According to r²SCANh, Ga₂₀Sn₅O₃₉Te (space group Cm) has a calculated band gap in the presence of spin-orbit coupling of 2.62 eV, a crystallographic density Dx of 6.01 g/cc and an energy relative to competing phases of 49 meV per atom.

According to r²SCAN+rVV10, Cs7GeAs7S15 (space group P1) has an E_f of -0.8 eV atom⁻¹.

According to DFT (r2SCAN), YAsS (space group Pnma) has a crystallographic density Dx of 5.21 g/cc, an energy relative to competing phases of -57 meV per atom, a cohesive energy (E_coh) of 5.11 eV atom⁻¹ and a DOS at EF of 0.01 per eV per atom.

According to r²SCAN+rVV10, the (0001) Ta₄Se₉ surface (space group R3m) has a surface energy per unit area of 0.1 J m⁻².

According to DFT (r2SCAN), the (001) AlMo(PO₄)₃ surface (space group P2₁/c) has an ionization potential of 8.2 eV.

According to DFT (r2SCAN), the (110) AcRu₂Ge₂ surface (space group Fddd) has a work function φ of 3.7 eV.

At the HSEsol level, AgScBr₄ (space group Cmmm) shows a calculated minimum direct band gap of 2.66 eV, a crystallographic density Dx of 4.55 g/cc and an energy relative to competing phases of 47 meV per atom.

At the DFT (r2SCAN) level, ZrTa₁₁Ge₂₄ (space group C222) shows a bulk elastic modulus of 159 GPa.